Relaxed structures from a DFT study of these cases:
- an O vacancy with 2 N in place of 2 O beside it near the interface of amorphous HfO2 on amorphous InGa3Zn2O8
- an O vacancy near the interface of amorphous HfO2 on amorphous InGa3Zn2O8

They can include metastable forms and reference structures, such as a clean host or a free molecule. Learned potentials proposed many of the starting structures, and made any amorphous part.

A periodic cell (Ga30Hf40In10N2O157Zn20, charge +4), relaxed in r2SCAN:
259
Lattice="11 0 0 0 11 0 0 0 25.96" pbc="T T T"
Ga 0.896 4.814 0.211
O 0.631 1.373 0.464
Ga 1.871 9.31 0.541
O 4.453 10.905 0.633
O 4.576 5.659 0.762
O 0.621 7.983 0.756
O 3.515 8.412 0.886
Zn 4.885 1.811 0.956
In 9.625 2.398 0.974
O 10.314 5.784 0.957
O 7.728 9.889 1.317
O 1.903 5.566 1.637
O 7.294 5.812 1.721
Zn 7.21 7.907 1.729
Zn 7.311 0.762 1.764
In 9.834 9.817 1.816
O 1.07 10.337 1.893
Ga 1.47 1.326 2.146
O 3.274 1.95 2.107
O 6.278 2.604 2.146
Zn 5.783 4.549 2.071
Ga 4.623 9.753 2.089
Zn 2.81 3.846 2.339
Ga 0.536 6.792 2.252
O 9.179 7.774 2.313
O 9.37 0.85 2.44
In 3.509 6.807 2.427
O 0.936 3.168 2.538
O 8.983 3.63 2.544
Ga 9.002 5.499 2.554
O 5.395 8.076 2.743
O 5.861 0.042 3.075
O 1.722 7.854 3.199
O 4.212 4.831 3.354
O 3.414 10.132 3.433
Zn 7.6 2.845 3.624
O 10.683 5.783 3.564
Zn 4.113 0.997 3.688
Ga 1.538 9.691 3.659
O 1.226 0.759 4.01
Ga 0.449 4.165 4.009
O 10.376 9.666 4.006
O 8.301 6.005 4.327
In 9.176 7.926 4.449
In 10.145 0.85 4.459
Ga 5.633 7.847 4.572
Ga 6.838 10.672 4.577
O 3.752 7.06 4.689
O 7.225 8.893 4.741
O 8.102 1.042 4.952
O 10.454 3.005 5.049
O 1.877 4.846 5.111
Ga 3.74 5.185 5.141
O 6.733 3.543 5.16
O 3.703 1.963 5.252
O 1.771 9.51 5.549
Ga 7.374 5.162 5.638
O 5.987 6.377 5.623
Ga 3.013 8.254 5.882
In 1.962 1.1 6.003
O 5.995 0.349 6.087
Zn 5.121 2.86 6.146
O 4.78 8.822 6.296
O 9.961 7.818 6.38
O 10.823 0.336 6.528
Zn 0.102 9.355 6.563
Zn 1.381 5.763 6.727
Ga 7.562 1.323 6.777
Ga 10.585 3.368 6.836
O 4.189 4.525 6.822
Zn 6.071 7.453 7.178
Ga 4.867 10.46 7.181
O 1.174 2.563 7.322
O 2.354 7.294 7.335
O 3.149 0.019 7.441
O 10.73 5.123 7.354
O 8.027 5.323 7.437
O 9.148 2.432 7.589
O 6.401 2.494 7.634
Ga 9.461 6.543 7.584
O 8.31 10.911 7.829
Ga 9.977 0.753 8.171
O 7.497 7.941 8.328
O 4.938 6.695 8.548
O 0.688 9.601 8.483
Ga 4.399 4.703 8.703
Zn 2.047 2.581 8.948
In 7.784 3.629 8.904
Ga 2.328 10.309 8.936
O 5.682 10.558 8.865
Ga 3.257 7.338 8.973
Ga 7.485 9.693 9.01
Zn 5.521 1.628 9.207
O 3.988 2.924 9.227
O 10.289 7.14 9.203
O 2.907 5.667 9.668
O 3.487 9.039 9.664
O 6.042 4.697 9.833
Ga 10.677 8.892 9.813
O 10.367 0.931 9.911
O 2.26 0.76 10.012
In 6.494 6.882 9.992
O 7.337 1.964 10.113
O 8.972 9.485 10.218
O 9.171 4.288 10.422
Ga 9.896 6.014 10.58
O 1.559 3.345 10.668
O 6.575 8.987 10.697
Ga 4.936 9.969 10.794
O 4.992 0.936 11.175
O 8.272 6.699 11.235
Zn 0.865 0.3 11.299
O 0.664 9.282 11.332
Zn 9.181 0.371 11.435
In 3.249 2.143 11.402
Ga 2.275 5.136 11.354
O 0.378 5.519 11.481
In 10.691 3.265 11.624
Ga 5.352 4.728 11.728
Ga 6.611 1.831 11.778
O 5.418 6.528 11.767
Ga 8.213 8.552 11.821
O 3.705 4.079 12.004
Zn 8.085 4.779 12.274
O 7.478 0.434 12.497
O 10.652 1.364 12.458
O 4.457 9.484 12.496
N 6.569 3.557 12.634
O 2.302 6.433 12.849
O 9.352 9.79 12.796
O 2.341 0.928 12.874
Ga 10.961 8.862 13.008
Zn 5.427 7.889 13.123
O 10.091 7.232 13.172
O 9.609 4.439 13.312
O 1.03 3.677 13.408
O 7.311 8.33 13.458
Hf 0.451 5.63 13.649
Zn 3.751 10.814 13.686
N 6.174 3.677 14.007
Hf 0.975 1.795 14.183
Hf 7.502 10.303 14.189
O 1.141 8.544 14.367
Hf 2.865 7.405 14.624
Zn 8.956 7.489 14.754
O 7.379 3.893 14.871
O 4.835 7.432 14.923
O 4.67 1.242 14.983
O 10.142 2.234 15.107
O 0.363 0.022 15.216
O 1.798 5.778 15.236
O 7.751 1.057 15.309
O 3.09 9.829 15.275
O 5.879 9.961 15.297
O 10.266 5.796 15.425
Hf 9.338 4.015 15.472
O 8.884 9.652 15.484
O 2.152 2.207 15.687
Hf 6.192 2.312 15.7
Hf 9.574 0.547 16.127
O 7.796 7.238 16.293
Hf 1.128 9.486 16.302
Hf 6.069 8.317 16.451
Hf 4.128 0.034 16.576
O 2.449 7.689 16.705
O 10.805 7.897 16.767
O 0.072 3.892 16.939
Hf 0.758 6.095 16.994
O 5.724 3.676 17.129
O 8.481 4.245 17.307
Hf 1.872 2.957 17.434
O 5.854 0.992 17.489
O 10.36 10.23 17.587
O 2.329 10.461 17.644
O 5.324 6.846 17.65
O 4.793 9.429 17.74
O 9.342 1.647 17.839
Hf 9.044 8.325 17.791
Hf 6.83 5.414 17.924
O 7.368 9.463 17.891
O 3.473 1.788 18.02
O 2.233 4.88 18.033
Hf 3.57 7.848 18.482
O 0.848 1.728 18.659
Hf 9.996 3.532 18.74
O 10.701 5.635 18.791
O 8.138 6.727 18.776
Hf 5.251 2.67 18.881
O 1.58 7.469 19.051
Hf 10.12 0.373 19.262
Hf 6.489 10.826 19.254
Hf 2.66 0.399 19.482
O 5.986 4.63 19.505
O 10.054 8.279 19.561
O 6.939 1.939 19.753
O 3.751 6.34 19.791
O 4.663 0.769 19.986
O 8.687 4.391 19.983
Hf 1.707 5.559 19.975
O 3.266 9.344 20.006
O 0.8 10.625 20.148
O 8.395 10.671 20.079
O 0.648 3.832 20.244
Hf 9.428 6.32 20.394
O 9.781 2.034 20.485
O 4.153 3.297 20.483
Hf 0.853 8.64 20.602
O 6.163 9.625 20.907
O 2.314 1.564 21.178
Hf 4.711 5.184 21.245
Hf 7.672 3.134 21.284
O 0.361 6.659 21.296
O 8.108 7.552 21.349
Hf 0.503 2.293 21.557
O 2.589 5.412 21.794
Hf 8.126 9.497 21.815
Hf 4.362 8.928 21.851
O 10.283 9.393 21.928
O 6.637 4.762 21.991
O 5.303 7.064 22.034
Hf 4.205 1.929 22.071
O 2.312 8.3 22.105
O 9.112 5.427 22.314
O 6.237 2.043 22.448
O 4.177 10.855 22.491
O 4.258 3.887 22.941
Hf 7.254 6.534 22.915
O 8.696 2.728 22.984
Hf 1.666 6.645 23.113
O 0.497 3.442 23.15
O 0.414 0.895 23.259
O 7.268 8.583 23.492
O 8.69 10.676 23.464
Hf 10.671 10.094 23.746
Hf 9.649 4.34 23.915
O 0.351 8.141 23.947
O 3.203 1.649 24.035
O 4.305 8.833 23.998
Hf 7.124 2.091 24.374
O 3.163 6.272 24.413
O 0.346 5.729 24.521
O 5.859 5.852 24.495
Hf 3.963 10.777 24.546
O 6.094 0.22 24.578
O 8.603 6.322 24.621
Hf 1.294 2.116 24.695
Hf 4.185 4.404 24.828
O 1.951 10.292 24.968
Hf 7.521 9.895 25.137
O 8.115 3.751 25.195
Hf 4.706 7.385 25.347
O 5.477 2.916 25.375
Hf 10.224 7.305 25.391
O 10.726 3.453 25.533
O 9.627 9.343 25.497
O 2.378 3.748 25.558
Zn 7.28 5.37 25.821
O 8.185 1.119 25.859
O 6.382 8.282 25.915

A periodic cell (Ga30Hf40In10N2O157Zn20, charge +5, net moment 1 μB), relaxed in r2SCAN:
259
Lattice="11 0 0 0 11 0 0 0 25.96" pbc="T T T"
Ga 0.886 4.804 0.225
O 0.62 1.361 0.461
Ga 1.867 9.3 0.54
O 4.448 10.9 0.633
O 0.633 7.96 0.746
O 4.57 5.651 0.761
O 3.514 8.408 0.887
Zn 4.881 1.806 0.96
In 9.612 2.394 0.971
O 10.304 5.773 0.959
O 7.723 9.882 1.321
O 1.897 5.563 1.646
O 7.295 5.812 1.717
Zn 7.212 7.903 1.729
Zn 7.304 0.756 1.767
In 9.832 9.823 1.814
O 1.064 10.328 1.889
Ga 1.466 1.323 2.139
O 3.269 1.946 2.104
O 6.275 2.602 2.146
Zn 5.784 4.548 2.075
Ga 4.621 9.747 2.089
Zn 2.812 3.843 2.339
Ga 0.529 6.794 2.257
O 9.193 7.777 2.303
O 9.363 0.849 2.437
In 3.5 6.806 2.428
O 0.932 3.168 2.523
O 8.983 3.625 2.547
Ga 9 5.491 2.553
O 5.394 8.069 2.737
O 5.858 0.037 3.076
O 1.714 7.854 3.205
O 4.213 4.833 3.353
O 3.413 10.127 3.433
Zn 7.598 2.837 3.619
O 10.677 5.781 3.566
Zn 4.109 0.993 3.682
Ga 1.536 9.692 3.658
O 1.226 0.759 4.002
Ga 0.451 4.165 3.996
O 10.376 9.672 4.011
O 8.293 6.016 4.319
In 9.175 7.932 4.437
In 10.145 0.855 4.451
Ga 5.633 7.841 4.564
Ga 6.837 10.671 4.576
O 3.751 7.064 4.69
O 7.221 8.892 4.743
O 8.101 1.045 4.944
O 10.468 3.003 5.045
O 1.879 4.845 5.104
Ga 3.741 5.188 5.137
O 3.704 1.964 5.245
O 6.736 3.548 5.152
Ga 7.371 5.168 5.628
O 5.979 6.375 5.624
O 1.778 9.522 5.553
Ga 3.014 8.259 5.881
In 1.963 1.103 5.995
O 6.002 0.354 6.09
Zn 5.125 2.864 6.124
O 4.777 8.826 6.304
O 9.972 7.823 6.363
O 10.825 0.347 6.521
Zn 0.099 9.369 6.547
Zn 1.381 5.774 6.706
Ga 7.569 1.334 6.766
Ga 10.603 3.37 6.827
O 4.186 4.522 6.82
Zn 6.074 7.466 7.167
Ga 4.867 10.466 7.175
O 1.181 2.558 7.332
O 2.36 7.293 7.338
O 3.159 0.043 7.445
O 10.741 5.124 7.356
O 8.03 5.337 7.431
O 9.158 2.441 7.577
O 6.408 2.515 7.617
Ga 9.476 6.544 7.555
O 8.317 10.927 7.826
Ga 9.988 0.766 8.166
O 7.496 7.959 8.319
O 4.95 6.691 8.547
O 0.693 9.626 8.473
Ga 4.406 4.712 8.688
In 7.81 3.64 8.876
Ga 2.337 10.318 8.927
O 5.68 10.573 8.867
Zn 2.062 2.589 8.951
Ga 3.266 7.34 8.969
Ga 7.494 9.711 8.998
Zn 5.519 1.638 9.166
O 4.001 2.94 9.243
O 10.313 7.157 9.169
O 2.941 5.674 9.699
O 3.496 9.043 9.656
O 6.062 4.7 9.841
Ga 10.688 8.905 9.797
O 10.38 0.952 9.908
O 2.281 0.761 10.02
In 6.516 6.902 9.974
O 7.354 1.965 10.065
O 8.984 9.495 10.207
O 9.195 4.297 10.403
Ga 9.944 6.01 10.521
O 1.582 3.354 10.682
O 6.588 9 10.69
Ga 4.941 9.974 10.771
O 5.011 0.955 11.175
O 8.318 6.712 11.207
Zn 0.877 0.3 11.288
O 0.674 9.282 11.323
Zn 9.21 0.379 11.432
In 3.259 2.142 11.406
Ga 2.29 5.129 11.371
O 0.387 5.526 11.486
In 10.697 3.268 11.621
Ga 6.628 1.825 11.707
Ga 5.354 4.734 11.668
O 5.506 6.521 11.789
Ga 8.23 8.566 11.805
O 3.739 4.072 12.043
Zn 8.137 4.926 12.256
O 7.526 0.508 12.518
O 10.683 1.368 12.456
O 4.471 9.498 12.48
N 6.667 3.593 12.575
O 9.367 9.8 12.783
O 2.371 0.936 12.892
O 2.318 6.426 12.858
Ga 10.972 8.861 12.998
Zn 5.437 7.914 13.121
O 10.095 7.237 13.194
O 9.595 4.435 13.333
O 1.029 3.685 13.406
O 7.323 8.358 13.435
Hf 0.458 5.636 13.654
Zn 3.749 10.791 13.694
N 6.448 3.338 13.902
Hf 0.992 1.798 14.183
Hf 7.522 10.317 14.176
O 1.147 8.548 14.364
Hf 2.866 7.404 14.634
O 7.27 3.958 14.79
Zn 8.986 7.531 14.774
O 4.841 7.431 14.914
O 4.64 1.257 15.055
O 10.148 2.237 15.096
O 0.381 0.033 15.229
O 1.799 5.78 15.244
O 7.768 1.081 15.328
O 3.091 9.827 15.285
O 5.9 9.966 15.279
O 10.28 5.79 15.435
Hf 9.373 4.017 15.477
O 8.902 9.679 15.47
O 2.144 2.235 15.696
Hf 6.168 2.208 15.823
Hf 9.59 0.554 16.135
O 7.804 7.272 16.283
Hf 1.111 9.478 16.309
Hf 6.068 8.326 16.452
Hf 4.077 0.011 16.614
O 2.44 7.69 16.709
O 10.786 7.899 16.761
O 0.05 3.881 16.938
Hf 0.759 6.103 17.009
O 5.697 3.662 17.143
O 8.422 4.24 17.233
O 5.853 0.982 17.497
Hf 1.861 2.953 17.452
O 5.326 6.842 17.649
O 10.352 10.233 17.597
O 4.778 9.421 17.737
O 2.302 10.451 17.659
O 9.331 1.655 17.844
Hf 9.031 8.332 17.805
O 7.357 9.475 17.899
O 3.458 1.771 18.031
O 2.217 4.875 18.041
Hf 6.812 5.409 17.963
Hf 3.559 7.839 18.497
O 0.833 1.719 18.668
Hf 9.981 3.528 18.749
O 10.674 5.63 18.779
O 8.116 6.738 18.775
Hf 5.223 2.671 18.922
O 1.562 7.457 19.047
Hf 10.113 0.378 19.272
Hf 6.492 10.823 19.295
Hf 2.645 0.391 19.509
O 5.936 4.628 19.52
O 10.041 8.271 19.568
O 6.925 1.943 19.764
O 3.733 6.336 19.8
O 8.622 4.392 19.92
O 4.657 0.763 19.989
Hf 1.689 5.554 19.988
O 3.257 9.339 20.008
O 8.394 10.673 20.1
O 0.617 3.829 20.234
O 0.784 10.619 20.161
Hf 9.411 6.307 20.391
O 9.761 2.049 20.487
O 4.118 3.291 20.503
Hf 0.836 8.63 20.614
O 6.162 9.618 20.921
O 2.3 1.562 21.188
Hf 7.674 3.14 21.305
Hf 4.687 5.18 21.267
O 0.342 6.648 21.296
O 8.112 7.536 21.362
Hf 0.487 2.289 21.571
O 2.569 5.4 21.801
Hf 8.131 9.485 21.836
Hf 4.349 8.921 21.865
O 10.283 9.38 21.94
O 6.616 4.755 21.995
O 5.293 7.058 22.039
Hf 4.193 1.928 22.098
O 2.302 8.287 22.104
O 9.09 5.361 22.277
O 6.228 2.047 22.447
O 4.163 10.85 22.493
Hf 7.24 6.521 22.917
O 8.689 2.709 22.999
O 4.244 3.885 22.956
Hf 1.657 6.635 23.129
O 0.495 3.443 23.15
O 0.405 0.894 23.259
O 7.266 8.57 23.499
O 8.694 10.663 23.474
Hf 10.677 10.086 23.761
Hf 9.64 4.333 23.922
O 3.197 1.642 24.044
O 0.345 8.13 23.953
O 4.297 8.827 24
Hf 7.115 2.082 24.382
O 3.159 6.269 24.416
O 0.337 5.718 24.527
O 5.857 5.847 24.498
O 6.087 0.21 24.572
O 8.61 6.296 24.596
Hf 3.955 10.768 24.553
Hf 1.286 2.113 24.701
Hf 4.177 4.4 24.848
O 1.937 10.281 24.963
Hf 7.518 9.892 25.145
O 8.112 3.738 25.207
O 5.47 2.909 25.378
Hf 10.217 7.297 25.399
Hf 4.704 7.38 25.354
O 10.72 3.443 25.532
O 9.627 9.335 25.505
O 2.369 3.742 25.568
Zn 7.279 5.362 25.821
O 8.175 1.105 25.86
O 6.381 8.277 25.916

A periodic cell (Ga30Hf40In10N2O157Zn20, charge +5, net moment 1 μB), relaxed in HSE06:
259
Lattice="11 0 0 0 11 0 0 0 25.96" pbc="T T T"
Ga 0.883 4.818 0.203
O 0.627 1.378 0.478
Ga 1.865 9.306 0.553
O 4.467 10.903 0.633
O 0.625 7.974 0.748
O 4.571 5.667 0.754
O 10.306 5.793 0.947
O 3.514 8.416 0.885
Zn 4.878 1.815 0.963
In 9.635 2.385 0.986
O 7.743 9.89 1.304
O 1.896 5.563 1.624
O 7.301 5.811 1.716
Zn 7.21 7.91 1.728
Zn 7.314 0.756 1.762
In 9.829 9.819 1.831
O 1.054 10.331 1.9
O 3.266 1.947 2.108
Zn 5.788 4.554 2.077
Ga 4.623 9.755 2.09
Ga 1.469 1.321 2.158
O 6.278 2.602 2.15
Ga 0.539 6.789 2.244
Zn 2.799 3.846 2.332
O 9.182 7.787 2.321
In 3.503 6.807 2.413
O 9.371 0.847 2.451
O 8.99 3.631 2.532
Ga 9.008 5.498 2.55
O 0.94 3.157 2.553
O 5.386 8.076 2.739
O 5.865 0.036 3.08
O 1.733 7.85 3.176
O 4.202 4.843 3.339
O 3.409 10.139 3.42
O 10.69 5.772 3.545
Zn 7.609 2.846 3.616
Zn 4.111 0.999 3.681
Ga 1.547 9.682 3.655
O 1.224 0.75 4.022
Ga 0.442 4.16 4.005
O 10.364 9.667 4.014
O 8.322 6.012 4.325
In 9.157 7.939 4.444
In 10.146 0.836 4.464
Ga 5.63 7.845 4.562
Ga 6.836 10.675 4.582
O 3.758 7.059 4.69
O 7.212 8.897 4.731
O 8.107 1.033 4.963
O 10.466 2.994 5.053
O 6.738 3.568 5.14
O 1.881 4.831 5.102
Ga 3.733 5.189 5.12
O 3.719 1.945 5.263
O 1.772 9.478 5.536
Ga 7.384 5.177 5.627
O 6.006 6.393 5.618
Ga 3.016 8.241 5.887
In 1.969 1.115 5.994
O 6.005 0.339 6.101
Zn 5.136 2.882 6.124
O 4.771 8.825 6.303
O 9.949 7.819 6.365
O 10.823 0.336 6.53
Zn 0.106 9.354 6.545
Zn 1.42 5.728 6.732
Ga 7.564 1.317 6.777
Ga 10.602 3.348 6.832
O 4.187 4.542 6.809
Zn 6.047 7.458 7.175
Ga 4.857 10.464 7.176
O 1.188 2.551 7.329
O 2.373 7.273 7.341
O 3.14 0.018 7.427
O 10.764 5.099 7.358
O 8.058 5.326 7.426
Ga 9.514 6.514 7.544
O 9.165 2.429 7.598
O 6.423 2.516 7.614
O 8.301 10.92 7.843
Ga 9.975 0.745 8.164
O 7.448 7.961 8.341
O 0.7 9.591 8.475
O 4.94 6.681 8.565
Ga 4.405 4.719 8.688
In 7.812 3.64 8.879
Ga 2.328 10.312 8.921
O 5.662 10.58 8.87
Zn 2.063 2.583 8.955
Ga 3.261 7.338 8.978
Ga 7.475 9.702 9.009
Zn 5.521 1.651 9.17
O 4 2.951 9.23
O 10.297 7.146 9.174
O 2.933 5.678 9.706
O 3.489 9.043 9.652
O 6.064 4.705 9.841
Ga 10.674 8.903 9.795
O 10.378 0.879 9.9
O 2.289 0.758 10.011
In 6.507 6.906 9.985
O 7.335 1.99 10.075
O 8.967 9.467 10.208
O 9.198 4.292 10.412
Ga 9.932 6.008 10.529
O 1.574 3.351 10.685
O 6.573 9.006 10.697
Ga 4.931 9.982 10.768
O 5.002 0.967 11.184
O 8.312 6.709 11.214
Zn 0.876 0.305 11.274
O 0.657 9.282 11.321
Zn 9.211 0.374 11.445
In 3.25 2.145 11.404
Ga 2.284 5.13 11.375
O 0.379 5.526 11.49
In 10.704 3.292 11.642
Ga 6.619 1.831 11.716
Ga 5.352 4.73 11.666
O 5.513 6.512 11.79
Ga 8.22 8.564 11.805
O 3.735 4.069 12.023
Zn 8.133 4.914 12.262
O 10.684 1.389 12.439
O 7.521 0.515 12.52
O 4.457 9.5 12.469
N 6.651 3.592 12.589
O 9.362 9.793 12.78
O 2.362 0.947 12.882
O 2.306 6.425 12.864
Ga 10.969 8.858 12.991
Zn 5.433 7.919 13.112
O 10.096 7.24 13.199
O 9.595 4.442 13.343
O 1.024 3.692 13.407
O 7.316 8.372 13.433
Hf 0.451 5.641 13.658
Zn 3.727 10.787 13.682
N 6.443 3.347 13.914
Hf 0.984 1.803 14.18
Hf 7.519 10.322 14.175
O 1.136 8.553 14.367
Hf 2.856 7.408 14.643
O 7.263 3.951 14.782
Zn 8.999 7.551 14.786
O 4.83 7.432 14.908
O 4.64 1.248 15.061
O 10.144 2.237 15.094
O 0.383 0.043 15.239
O 1.79 5.788 15.247
O 7.765 1.085 15.332
O 3.084 9.818 15.277
O 5.903 9.963 15.285
O 10.281 5.784 15.441
Hf 9.374 4.016 15.484
O 8.904 9.693 15.459
O 2.138 2.256 15.681
Hf 6.162 2.204 15.827
Hf 9.59 0.557 16.136
O 7.811 7.281 16.288
Hf 1.107 9.478 16.31
Hf 6.065 8.313 16.445
Hf 4.088 10.989 16.604
O 2.427 7.692 16.712
O 10.777 7.899 16.766
O 0.044 3.879 16.942
Hf 0.751 6.101 17.008
O 5.702 3.653 17.151
O 8.42 4.237 17.232
Hf 1.863 2.951 17.441
O 5.849 0.976 17.5
O 5.337 6.828 17.646
O 10.346 10.23 17.591
O 2.312 10.452 17.649
O 4.771 9.393 17.714
O 9.341 1.652 17.846
Hf 9.024 8.329 17.815
O 7.349 9.466 17.904
O 3.456 1.775 18.027
O 2.204 4.872 18.034
Hf 6.813 5.395 17.972
Hf 3.56 7.825 18.497
O 0.84 1.716 18.66
Hf 9.994 3.522 18.758
O 10.683 5.622 18.79
O 8.12 6.727 18.779
Hf 5.221 2.659 18.927
O 1.569 7.454 19.055
Hf 10.126 0.379 19.267
Hf 6.502 10.826 19.299
Hf 2.649 0.389 19.499
O 5.949 4.604 19.529
O 10.041 8.259 19.572
O 6.923 1.934 19.773
O 3.73 6.309 19.783
O 8.634 4.383 19.926
O 4.658 0.757 19.975
Hf 1.688 5.551 19.985
O 3.286 9.33 19.997
O 0.797 10.604 20.14
O 8.407 10.666 20.092
O 0.623 3.822 20.238
Hf 9.411 6.304 20.393
O 9.787 2.036 20.482
O 4.123 3.285 20.509
Hf 0.828 8.623 20.615
O 6.176 9.633 20.928
O 2.302 1.553 21.184
Hf 7.651 3.159 21.307
Hf 4.679 5.179 21.268
O 0.344 6.646 21.299
O 8.119 7.541 21.365
Hf 0.496 2.287 21.576
O 2.57 5.41 21.798
Hf 8.139 9.487 21.833
Hf 4.358 8.933 21.861
O 10.292 9.389 21.938
O 6.603 4.769 22
O 5.289 7.067 22.023
Hf 4.187 1.932 22.107
O 2.307 8.292 22.09
O 9.074 5.365 22.276
O 6.22 2.066 22.457
O 4.17 10.859 22.499
Hf 7.235 6.533 22.913
O 8.679 2.72 22.985
O 4.233 3.889 22.956
Hf 1.666 6.649 23.124
O 0.487 3.436 23.158
O 0.411 0.897 23.27
O 7.267 8.579 23.492
O 8.703 10.657 23.473
Hf 10.682 10.089 23.76
Hf 9.637 4.337 23.914
O 3.192 1.642 24.047
O 0.361 8.14 23.951
O 4.298 8.836 23.997
Hf 7.112 2.101 24.385
O 3.163 6.28 24.415
O 0.338 5.726 24.513
O 5.853 5.865 24.494
O 6.1 0.222 24.579
O 8.617 6.316 24.586
Hf 3.962 10.774 24.558
Hf 1.286 2.122 24.71
Hf 4.177 4.417 24.843
O 1.952 10.291 24.984
Hf 7.527 9.896 25.137
O 8.098 3.766 25.172
O 5.462 2.925 25.381
Hf 10.226 7.305 25.388
Hf 4.706 7.394 25.353
O 10.712 3.451 25.539
O 9.634 9.335 25.497
O 2.367 3.753 25.556
Zn 7.29 5.389 25.812
O 8.185 1.141 25.866
O 6.385 8.285 25.913
